DFT results

r2SCAN+rVV10 run on InGaTeS2 (space group Cmc21) finished: K_0 = 34 GPa
DFT-r2SCAN run on Th2NiC (space group Cmcm) finished: K_0 = 111 GPa
DFT-r2SCAN run on intermetallic Hf2Co2Ni5 (space group C2/m) finished: K_0 = 197 GPa
r2SCAN+rVV10 run on calcium tin fluoride CaSnF6 (space group R-3) finished: K_0 = 19 GPa